At the PBEsol (partly with r²SCAN force constants) + T-matrix level, As on Si's site in 4H-SiC (P63mc) (4H polytype, quasi-cubic (k) Si site, charge +1) (remark: not checked against measurements; the defect's scattering is probably a little low; a charged defect's resonance can depend on the cell's size) shows a lowest resonant phonon-scattering frequency, sharp or broad, from the scattering phase shifts of 7.0 THz. According to HSE06 (partly with r²SCAN force constants) + T-matrix, a Nb-on-Ga substitution in ZnInGaO4 (#160) (ordered approximant, net defect charge +2 e) (remark: not checked against measurements; the defect's scattering is probably a little low; a charged defect's resonance can depend on the cell's size; the real, disordered material conducts heat much less well) has a lowest resonant phonon-scattering frequency, sharp or broad, from the scattering phase shifts of 3.1 THz. At the HSE06 (partly with r²SCAN force constants) + T-matrix level, interstitial Ni in BN (F-43m) (neutral) (remark: not checked against measurements) shows a lowest resonant phonon-scattering frequency, sharp or broad, from the scattering phase shifts of 3.4 THz. At the HSE06 (partly with r²SCAN force constants) + T-matrix level, a Ga-on-Si substitution in β-Si3N4 (charge state -1) (remark: not checked against measurements; the defect's scattering is probably a little low; a charged defect's resonance can depend on the cell's size; this method makes the pure crystal's conductivity far too high) shows a lowest resonant phonon-scattering frequency, sharp or broad, from the scattering phase shifts of 5.2 THz.